First-principles data

DD-PBE0 on HSE06 geometries run on BN [F-43m], Mg on B's site next to a vacancy of N, charge +1, spin 1/2, about C3v symmetry, nucleus: B with 4 N at 1.55 to 1.57 Å, 2.58 Å from the atom with the most spin, mean of 3 alike (remark: the sign means little, as η is near 1) finished: C_Q(¹¹B) = -0.34 MHz